Relaxed structures from a DFT study of O on C's site at the C core of the Frank partial of vacancy type in SiC (P63mc)

They can include metastable forms and reference structures, such as a clean host or a free molecule. Learned potentials proposed many of the starting structures, and made any amorphous part.

The defect in the dipole's cell (C359OSi360), relaxed in r2SCAN:
720
Lattice="15.9459 -19.0004 0.0069 16.0182 19.0004 0.1043 0 0 12.3107" pbc="T T T"
Si 21.264 -10.883 0.045
Si 19.475 -8.434 0.049
C 14.203 -6.493 0.047
C 10.753 -3.747 0.039
C 21.254 -8.994 0.052
C 19.484 -6.545 0.07
Si 15.99 -5.933 0.065
Si 21.24 -5.866 0.074
C 16.04 -4.062 0.099
C 21.257 -3.999 0.093
Si 12.591 -3.357 0.083
Si 17.804 -3.439 0.107
C 17.882 -1.566 0.147
C 12.757 -1.531 0.149
Si 21.362 -0.913 0.149
C 8.987 2.834 0.139
Si 21.247 3.993 0.146
C 10.685 5.597 0.121
Si 7.114 5.748 0.072
C 16.009 5.928 0.123
C 21.274 5.854 0.107
Si 12.452 6.369 0.121
Si 17.768 6.572 0.115
C 7.126 7.657 0.067
C 12.467 8.249 0.098
C 17.768 8.465 0.092
Si 10.659 8.679 0.088
Si 15.99 9.078 0.092
C 10.664 10.561 0.066
Si 11.08 -0.897 0.169
Si 16.145 -0.937 0.153
C 16.126 0.927 0.188
Si 14.39 1.547 0.202
Si 19.539 1.552 0.219
C 14.292 3.404 0.162
C 19.491 3.423 0.155
Si 10.712 3.735 0.163
Si 16.03 4.055 0.151
C 11.008 0.86 0.331
C 21.275 0.917 0.302
Si 9.15 0.961 0.461
C 4.483 -0.334 1.343
Si 6.41 0.328 1.268
C 25.256 0.463 1.345
C 8.087 -3.235 1.425
C 2.634 -2.893 1.446
Si 4.467 -2.275 1.422
Si 0.783 0.325 1.426
C 16.775 -16.751 1.471
C 18.613 -14.196 1.523
C 13.23 -14.037 1.501
Si 15.03 -13.489 1.514
C 15.042 -11.57 1.543
C 9.73 -11.097 1.518
Si 13.287 -10.826 1.536
C 7.949 -8.382 1.502
Si 11.52 -8.156 1.539
C 6.19 -5.643 1.479
Si 7.998 -5.201 1.471
Si 24.231 -1.104 1.538
C 30.886 -0.306 1.537
Si 27.183 0.531 1.479
C 6.298 2.352 1.495
Si 2.658 2.881 1.474
Si 20.402 -13.51 1.552
C 20.399 -11.58 1.577
Si 18.607 -10.994 1.563
C 18.599 -9.094 1.581
C 13.27 -8.934 1.554
C 23.925 -8.745 1.602
Si 16.833 -8.458 1.576
Si 22.12 -8.305 1.597
C 16.849 -6.568 1.602
C 22.12 -6.436 1.61
C 11.53 -6.274 1.557
Si 18.615 -5.937 1.612
Si 13.35 -5.841 1.59
Si 23.868 -5.711 1.601
C 18.652 -4.064 1.64
C 13.412 -3.989 1.634
C 23.847 -3.89 1.597
Si 15.198 -3.422 1.646
Si 20.402 -3.404 1.64
Si 9.925 -3.133 1.585
Si 25.5 -2.977 1.592
C 29.109 -2.934 1.567
C 27.361 2.522 1.563
Si 29.184 3.026 1.576
Si 23.875 3.802 1.577
C 8.026 5.225 1.622
C 23.931 5.649 1.588
Si 25.752 6.004 1.601
Si 9.771 6.099 1.649
Si 20.413 6.512 1.643
C 9.796 7.983 1.63
Si 7.981 8.376 1.608
C 15.123 8.421 1.635
C 20.417 8.396 1.622
Si 23.994 8.726 1.609
Si 13.329 8.94 1.632
Si 18.654 9.081 1.626
C 13.32 10.84 1.608
C 18.644 10.98 1.607
Si 11.511 11.297 1.603
Si 22.213 11.432 1.603
Si 16.859 11.636 1.605
C 11.497 13.213 1.589
C 16.845 13.559 1.584
Si 13.218 14.087 1.581
Si 18.643 14.184 1.578
Si 14.971 16.756 1.555
C 15.292 -1.558 1.694
O 10.458 -1.505 1.699
C 20.495 -1.543 1.682
Si 13.572 -0.919 1.713
Si 18.738 -0.937 1.691
C 13.565 0.921 1.749
C 18.696 0.928 1.748
Si 16.959 1.562 1.728
Si 8.031 3.306 1.651
C 11.674 3.315 1.707
C 16.894 3.437 1.693
C 22.09 3.362 1.689
Si 13.405 3.987 1.694
Si 18.64 4.057 1.689
C 13.37 5.838 1.664
C 18.639 5.933 1.658
Si 15.123 6.535 1.658
Si 11.823 1.504 1.798
Si 22.166 1.517 1.88
C 8.385 0.303 2.038
C 7.183 -0.527 2.683
Si 24.476 1.277 2.831
Si 7.195 -2.469 2.921
Si 3.558 0.31 2.913
C 14.035 -16.691 3.006
Si 15.869 -16.098 3.016
C 15.91 -14.171 3.049
Si 12.38 -13.299 3.044
Si 8.849 -7.85 3.042
C 8.842 -5.948 3.025
Si 5.318 -4.929 3.011
C 5.357 -2.994 2.97
C 1.707 -0.322 2.956
C 28.055 -0.27 3.04
C 3.572 2.243 3.009
Si 5.382 2.932 3.034
Si 17.711 -13.555 3.065
C 17.716 -11.634 3.095
C 12.383 -11.384 3.07
Si 15.943 -10.971 3.088
Si 21.263 -10.882 3.125
Si 10.637 -10.571 3.061
C 15.938 -9.075 3.108
C 21.253 -8.993 3.131
C 10.603 -8.679 3.072
Si 14.183 -8.371 3.101
Si 19.475 -8.434 3.127
Si 24.799 -8.041 3.142
C 14.203 -6.492 3.127
C 19.484 -6.545 3.148
C 24.802 -6.17 3.139
Si 15.99 -5.933 3.144
Si 10.673 -5.598 3.106
Si 26.523 -5.27 3.135
Si 22.995 -3.316 3.135
C 26.494 -3.339 3.128
Si 28.158 -2.334 3.1
C 23.158 -1.42 3.109
Si 29.956 0.356 3.073
C 24.695 3.095 3.094
Si 26.541 3.325 3.112
C 5.373 4.891 3.09
C 26.599 5.248 3.136
Si 7.112 5.753 3.149
Si 23.073 6.333 3.139
C 7.126 7.66 3.146
C 23.076 8.208 3.146
C 10.664 10.562 3.144
C 21.308 10.857 3.141
C 15.975 10.981 3.147
Si 14.175 11.552 3.143
Si 19.54 11.594 3.141
C 14.148 13.493 3.123
C 19.535 13.512 3.119
Si 15.93 14.19 3.118
C 15.902 16.118 3.097
Si 17.727 16.755 3.084
Si 21.24 -5.865 3.152
C 16.04 -4.062 3.18
C 21.257 -3.999 3.171
C 10.73 -3.733 3.159
Si 17.803 -3.438 3.186
Si 12.571 -3.348 3.183
C 17.88 -1.565 3.225
Si 16.142 -0.936 3.236
Si 21.362 -0.913 3.227
C 9.014 2.94 3.232
C 14.292 3.405 3.237
C 19.491 3.423 3.233
Si 10.73 3.77 3.236
Si 21.247 3.993 3.224
Si 16.03 4.056 3.229
C 10.696 5.62 3.196
C 16.009 5.928 3.201
C 21.274 5.854 3.184
Si 12.457 6.378 3.198
Si 17.768 6.573 3.193
C 12.47 8.255 3.176
C 17.768 8.465 3.169
Si 10.659 8.68 3.166
Si 21.322 8.963 3.155
Si 15.99 9.078 3.169
C 12.698 -1.517 3.258
Si 10.996 -0.885 3.307
C 10.987 0.883 3.313
C 16.124 0.928 3.267
Si 14.388 1.547 3.278
Si 19.539 1.552 3.298
C 21.276 0.917 3.38
Si 9.15 1.09 3.435
Si 6.297 0.233 4.3
C 4.457 -0.358 4.44
C 25.256 0.463 4.423
Si 7.969 -5.226 4.548
C 7.998 -3.327 4.496
C 2.625 -2.902 4.522
Si 4.453 -2.3 4.498
Si 0.782 0.325 4.504
C 16.774 -16.751 4.55
C 18.613 -14.196 4.602
C 13.23 -14.037 4.579
Si 15.029 -13.489 4.592
Si 20.401 -13.509 4.632
C 15.041 -11.57 4.621
C 9.729 -11.098 4.596
Si 18.607 -10.994 4.642
Si 13.287 -10.826 4.614
C 13.269 -8.934 4.632
C 7.946 -8.384 4.58
Si 11.519 -8.156 4.619
C 11.53 -6.274 4.64
C 6.165 -5.672 4.556
C 29.109 -2.934 4.644
Si 24.231 -1.104 4.616
C 30.886 -0.306 4.616
Si 27.183 0.531 4.556
C 6.34 2.301 4.557
C 27.361 2.522 4.64
Si 2.656 2.879 4.552
Si 14.971 16.755 4.632
C 20.399 -11.58 4.657
C 18.599 -9.094 4.659
C 23.926 -8.746 4.681
Si 16.833 -8.458 4.654
Si 22.12 -8.305 4.674
C 16.849 -6.569 4.68
C 22.121 -6.436 4.687
Si 18.615 -5.937 4.69
Si 13.349 -5.84 4.669
Si 23.869 -5.711 4.678
C 18.652 -4.064 4.718
C 13.41 -3.99 4.714
C 23.847 -3.89 4.675
Si 15.194 -3.422 4.725
Si 20.402 -3.404 4.718
Si 9.809 -3.03 4.689
Si 25.5 -2.977 4.67
Si 29.184 3.026 4.653
Si 8.034 3.331 4.724
Si 23.875 3.802 4.654
C 8.019 5.238 4.709
C 23.93 5.649 4.666
C 13.368 5.833 4.74
C 18.639 5.933 4.735
Si 25.752 6.004 4.679
Si 9.773 6.1 4.728
Si 15.122 6.533 4.736
Si 20.413 6.512 4.72
C 9.796 7.983 4.71
Si 7.98 8.375 4.688
C 15.123 8.42 4.713
C 20.418 8.396 4.698
Si 23.994 8.725 4.687
Si 13.329 8.94 4.71
Si 18.655 9.08 4.703
C 13.32 10.84 4.687
C 18.643 10.979 4.684
Si 11.511 11.297 4.681
Si 22.202 11.42 4.681
Si 16.858 11.634 4.682
C 11.497 13.213 4.667
C 16.842 13.556 4.661
Si 13.218 14.087 4.659
Si 18.64 14.177 4.654
C 15.283 -1.557 4.769
C 20.495 -1.543 4.76
C 9.926 -1.188 4.821
Si 13.558 -0.92 4.796
Si 18.737 -0.936 4.769
C 13.55 0.919 4.817
C 18.695 0.928 4.826
Si 16.957 1.562 4.805
C 11.673 3.301 4.774
C 16.893 3.438 4.771
C 22.09 3.362 4.767
Si 13.404 3.98 4.771
Si 18.639 4.057 4.767
Si 11.8 1.483 4.852
Si 22.166 1.517 4.958
C 8.752 -0.066 5.093
C 7.267 -0.552 5.678
Si 24.476 1.277 5.908
C 5.343 -3.001 6.05
Si 7.175 -2.504 5.981
C 1.705 -0.323 6.037
Si 3.549 0.305 6.002
C 14.035 -16.691 6.084
Si 15.868 -16.098 6.094
C 15.909 -14.172 6.127
Si 17.71 -13.555 6.143
Si 12.38 -13.299 6.122
C 12.382 -11.385 6.148
Si 10.636 -10.572 6.138
C 10.601 -8.68 6.149
Si 8.848 -7.851 6.12
C 8.836 -5.953 6.1
Si 5.312 -4.943 6.088
C 28.055 -0.27 6.118
C 3.579 2.239 6.082
Si 5.4 2.913 6.107
C 17.716 -11.635 6.173
Si 15.943 -10.971 6.165
Si 21.263 -10.881 6.204
C 15.938 -9.075 6.186
C 21.254 -8.993 6.209
Si 14.183 -8.371 6.178
Si 19.476 -8.434 6.204
Si 24.8 -8.042 6.22
C 14.204 -6.493 6.204
C 19.485 -6.546 6.225
C 24.802 -6.17 6.217
Si 15.99 -5.933 6.221
Si 21.24 -5.866 6.229
Si 10.664 -5.578 6.174
Si 26.523 -5.27 6.213
C 21.258 -3.999 6.248
C 10.713 -3.712 6.219
Si 22.995 -3.316 6.213
C 26.494 -3.34 6.206
Si 28.158 -2.334 6.178
C 23.158 -1.42 6.187
Si 29.956 0.356 6.152
C 24.694 3.095 6.172
Si 26.541 3.325 6.189
C 5.376 4.878 6.164
C 26.598 5.248 6.213
Si 7.11 5.753 6.232
Si 23.072 6.332 6.217
C 7.124 7.66 6.228
C 23.076 8.207 6.224
C 17.768 8.464 6.247
Si 10.659 8.678 6.245
Si 21.32 8.959 6.234
Si 15.99 9.077 6.247
C 10.665 10.561 6.223
C 21.305 10.849 6.222
C 15.975 10.981 6.226
Si 14.175 11.551 6.222
Si 19.538 11.59 6.22
C 14.148 13.493 6.201
C 19.529 13.509 6.199
Si 15.929 14.189 6.196
C 15.901 16.117 6.175
Si 17.725 16.752 6.164
C 16.039 -4.062 6.256
Si 17.802 -3.438 6.263
Si 12.554 -3.343 6.254
C 17.877 -1.565 6.301
C 12.688 -1.517 6.328
Si 16.137 -0.936 6.31
Si 21.363 -0.912 6.304
C 16.117 0.928 6.341
C 8.983 2.86 6.284
C 14.289 3.404 6.315
C 19.49 3.423 6.31
Si 10.726 3.733 6.307
Si 21.246 3.993 6.301
Si 16.028 4.055 6.306
C 10.688 5.594 6.272
C 16.008 5.928 6.279
C 21.273 5.854 6.262
Si 12.454 6.369 6.275
Si 17.768 6.572 6.271
C 12.468 8.248 6.253
Si 10.973 -0.88 6.364
C 11.033 0.905 6.43
Si 14.377 1.546 6.352
Si 19.539 1.553 6.375
C 21.275 0.917 6.457
Si 9.209 1.014 6.537
Si 6.347 0.234 7.378
C 4.485 -0.354 7.505
C 25.255 0.463 7.5
C 16.776 -16.752 7.627
C 6.166 -5.672 7.634
Si 7.97 -5.224 7.62
C 7.999 -3.319 7.566
C 2.627 -2.9 7.602
Si 4.455 -2.301 7.577
Si 0.781 0.325 7.584
Si 27.182 0.531 7.634
C 6.342 2.288 7.641
Si 2.66 2.879 7.628
C 18.613 -14.198 7.679
C 13.229 -14.037 7.656
Si 15.029 -13.489 7.669
Si 20.402 -13.516 7.708
C 15.04 -11.57 7.698
C 20.399 -11.585 7.733
C 9.729 -11.099 7.673
Si 18.607 -10.996 7.719
Si 13.286 -10.825 7.691
C 18.601 -9.096 7.736
C 13.268 -8.933 7.709
Si 16.834 -8.459 7.731
C 7.945 -8.386 7.658
Si 11.517 -8.152 7.693
C 11.526 -6.269 7.709
Si 13.347 -5.839 7.743
Si 25.5 -2.977 7.748
C 29.109 -2.934 7.723
Si 24.231 -1.104 7.693
C 30.886 -0.306 7.694
C 27.361 2.522 7.718
Si 29.183 3.026 7.731
Si 23.875 3.802 7.732
C 23.93 5.649 7.744
C 11.498 13.212 7.745
C 16.842 13.556 7.74
Si 13.219 14.087 7.737
Si 18.639 14.177 7.733
Si 14.971 16.755 7.711
C 23.927 -8.748 7.759
Si 22.121 -8.306 7.752
C 16.851 -6.57 7.756
C 22.121 -6.437 7.765
Si 18.617 -5.938 7.767
Si 23.869 -5.711 7.756
C 18.654 -4.064 7.794
C 13.406 -3.989 7.785
C 23.847 -3.89 7.753
Si 15.191 -3.422 7.798
Si 20.403 -3.404 7.795
Si 9.816 -3.02 7.762
C 15.28 -1.557 7.844
C 20.496 -1.543 7.835
Si 18.738 -0.936 7.843
Si 8.033 3.301 7.798
C 16.892 3.438 7.849
C 22.089 3.362 7.844
Si 18.638 4.057 7.845
C 8.026 5.214 7.78
C 13.368 5.834 7.819
C 18.638 5.932 7.813
Si 25.752 6.003 7.757
Si 9.775 6.087 7.805
Si 15.122 6.533 7.814
Si 20.413 6.511 7.799
C 9.797 7.974 7.786
Si 7.982 8.372 7.766
C 15.123 8.42 7.791
C 20.417 8.394 7.778
Si 23.993 8.724 7.764
Si 13.328 8.937 7.788
Si 18.654 9.079 7.782
C 13.32 10.838 7.765
C 18.642 10.978 7.763
Si 11.512 11.296 7.759
Si 22.202 11.418 7.759
Si 16.858 11.634 7.76
C 9.948 -1.188 7.948
Si 13.551 -0.921 7.866
C 13.56 0.919 7.904
C 18.693 0.928 7.902
Si 16.954 1.562 7.881
C 11.672 3.307 7.862
Si 13.402 3.982 7.851
Si 11.817 1.492 7.954
Si 22.166 1.517 8.035
C 8.764 -0.074 8.194
C 7.281 -0.559 8.76
Si 24.476 1.277 8.986
C 5.348 -2.999 9.128
Si 7.18 -2.504 9.058
C 1.713 -0.322 9.112
Si 3.561 0.309 9.078
C 14.035 -16.691 9.16
Si 15.868 -16.097 9.17
C 15.909 -14.171 9.203
Si 17.709 -13.555 9.22
Si 12.38 -13.299 9.2
C 17.715 -11.635 9.25
C 12.382 -11.385 9.226
Si 15.943 -10.971 9.242
Si 10.636 -10.572 9.215
C 10.601 -8.681 9.224
Si 8.848 -7.85 9.196
C 8.837 -5.95 9.176
Si 10.667 -5.58 9.246
Si 5.314 -4.942 9.165
C 28.054 -0.27 9.195
Si 29.955 0.356 9.229
C 3.58 2.24 9.159
Si 5.399 2.91 9.191
C 24.694 3.095 9.25
C 5.378 4.874 9.239
Si 17.729 16.754 9.244
Si 21.264 -10.884 9.279
C 15.939 -9.075 9.263
C 21.255 -8.995 9.285
Si 14.183 -8.372 9.253
Si 19.476 -8.435 9.282
Si 24.8 -8.042 9.298
C 14.205 -6.495 9.276
C 19.485 -6.546 9.303
C 24.803 -6.171 9.294
Si 15.991 -5.934 9.296
Si 21.24 -5.866 9.307
Si 26.523 -5.27 9.291
C 16.042 -4.063 9.328
C 21.257 -3.999 9.326
C 10.719 -3.716 9.294
Si 17.805 -3.438 9.337
Si 12.56 -3.346 9.327
Si 22.995 -3.316 9.291
C 26.494 -3.34 9.284
Si 28.158 -2.334 9.256
C 23.158 -1.42 9.264
Si 26.54 3.325 9.267
C 26.598 5.248 9.291
Si 7.115 5.741 9.308
C 21.274 5.854 9.34
Si 23.072 6.332 9.295
Si 17.768 6.572 9.349
C 7.126 7.652 9.302
C 12.468 8.247 9.331
C 23.076 8.207 9.303
C 17.768 8.464 9.325
Si 10.659 8.676 9.322
Si 21.321 8.96 9.313
Si 15.99 9.077 9.325
C 10.664 10.559 9.3
C 21.305 10.85 9.301
C 15.975 10.981 9.304
Si 14.175 11.551 9.299
Si 19.539 11.591 9.298
C 14.149 13.493 9.279
C 19.531 13.51 9.277
Si 15.93 14.189 9.275
C 15.903 16.118 9.254
C 17.883 -1.565 9.375
C 12.7 -1.521 9.409
Si 16.146 -0.936 9.38
Si 21.362 -0.913 9.381
C 16.121 0.928 9.421
Si 14.382 1.547 9.434
C 8.982 2.851 9.366
C 14.288 3.405 9.395
C 19.49 3.423 9.387
Si 10.725 3.729 9.394
Si 21.246 3.993 9.379
Si 16.027 4.054 9.385
C 10.687 5.591 9.354
C 16.007 5.927 9.357
Si 12.453 6.367 9.354
Si 10.986 -0.886 9.462
C 11.037 0.898 9.528
C 21.274 0.917 9.534
Si 19.538 1.552 9.451
Si 9.214 1.009 9.638
Si 6.342 0.237 10.468
C 8.007 -3.317 10.645
C 4.486 -0.352 10.583
C 25.255 0.463 10.578
C 16.774 -16.75 10.702
C 13.23 -14.037 10.734
Si 15.029 -13.489 10.747
C 7.947 -8.382 10.736
C 6.169 -5.668 10.712
Si 7.973 -5.221 10.696
C 2.633 -2.897 10.682
Si 4.464 -2.296 10.659
Si 0.783 0.326 10.66
Si 27.183 0.531 10.712
C 6.338 2.292 10.726
Si 2.656 2.881 10.705
C 18.612 -14.196 10.754
Si 20.401 -13.51 10.782
C 15.041 -11.571 10.776
C 20.398 -11.581 10.807
C 9.73 -11.097 10.751
Si 18.607 -10.995 10.795
Si 13.287 -10.826 10.769
C 18.6 -9.094 10.814
C 13.27 -8.935 10.786
C 23.927 -8.748 10.835
Si 16.833 -8.458 10.809
Si 22.121 -8.306 10.829
Si 11.52 -8.158 10.767
C 16.849 -6.568 10.834
C 22.121 -6.437 10.843
C 11.534 -6.28 10.779
Si 18.615 -5.937 10.845
Si 13.353 -5.845 10.816
Si 23.869 -5.711 10.834
C 23.847 -3.89 10.83
Si 9.824 -3.035 10.835
Si 25.5 -2.977 10.825
C 29.109 -2.934 10.8
Si 24.23 -1.104 10.771
C 30.886 -0.305 10.77
C 27.361 2.522 10.796
Si 29.184 3.026 10.809
Si 23.875 3.802 10.81
C 23.93 5.649 10.822
Si 25.752 6.004 10.835
Si 7.982 8.372 10.842
Si 23.994 8.726 10.842
C 13.32 10.838 10.842
C 18.644 10.98 10.842
Si 11.512 11.296 10.836
Si 22.203 11.422 10.837
Si 16.859 11.635 10.839
C 11.498 13.212 10.823
C 16.845 13.558 10.818
Si 13.219 14.087 10.815
Si 18.643 14.18 10.813
Si 14.971 16.756 10.789
C 18.652 -4.064 10.872
C 13.419 -3.996 10.854
Si 15.202 -3.424 10.871
Si 20.402 -3.404 10.873
C 15.304 -1.56 10.915
C 20.495 -1.543 10.914
Si 13.588 -0.921 10.927
Si 18.737 -0.937 10.922
Si 8.036 3.295 10.888
C 16.893 3.437 10.926
C 22.09 3.362 10.922
Si 13.401 3.979 10.932
Si 18.639 4.057 10.922
C 8.027 5.211 10.859
C 13.366 5.831 10.898
C 18.639 5.933 10.891
Si 9.772 6.089 10.884
Si 15.121 6.532 10.892
Si 20.413 6.512 10.877
C 9.797 7.976 10.863
C 15.122 8.419 10.869
C 20.418 8.396 10.857
Si 13.328 8.938 10.866
Si 18.655 9.081 10.86
C 13.561 0.919 10.987
C 18.695 0.928 10.98
Si 16.958 1.561 10.959
C 11.668 3.297 10.952
C 9.954 -1.205 11.068
Si 11.809 1.481 11.053
Si 22.166 1.517 11.113
C 8.765 -0.09 11.284
C 7.287 -0.562 11.83
Si 7.197 -2.475 12.136
Si 24.476 1.277 12.064
C 14.035 -16.691 12.238
Si 15.869 -16.097 12.248
Si 5.322 -4.928 12.243
C 5.364 -2.99 12.21
C 1.709 -0.32 12.186
Si 3.561 0.313 12.16
C 3.572 2.247 12.233
C 15.91 -14.171 12.281
Si 17.711 -13.555 12.297
Si 12.38 -13.298 12.277
C 17.716 -11.635 12.327
C 12.383 -11.384 12.303
Si 15.943 -10.971 12.32
Si 10.637 -10.571 12.293
C 15.938 -9.075 12.341
C 10.604 -8.678 12.303
Si 14.183 -8.371 12.332
Si 8.85 -7.847 12.275
C 8.845 -5.943 12.255
Si 10.682 -5.605 12.314
Si 28.158 -2.334 12.334
C 23.157 -1.42 12.342
C 28.055 -0.27 12.273
Si 29.956 0.356 12.306
Si 5.382 2.933 12.271
C 24.695 3.095 12.327
Si 26.541 3.325 12.345
C 5.374 4.891 12.312
C 15.903 16.119 12.33
Si 17.729 16.758 12.321
Si 24.8 -8.042 12.375
C 24.802 -6.17 12.372
Si 26.523 -5.27 12.368
Si 22.995 -3.316 12.368
C 26.494 -3.339 12.361
C 26.599 5.248 12.369
Si 23.073 6.333 12.373
C 23.076 8.208 12.38
Si 21.322 8.964 12.392
C 21.309 10.858 12.381
C 15.975 10.982 12.381
Si 14.175 11.552 12.376
Si 19.541 11.595 12.377
C 14.149 13.494 12.356
C 19.538 13.515 12.356
Si 15.931 14.191 12.353
